First-principles data

With r2SCAN+rVV10, we obtain for NiPdSi2 (P4mm) an atomic volume of 12.7 Å³ per atom.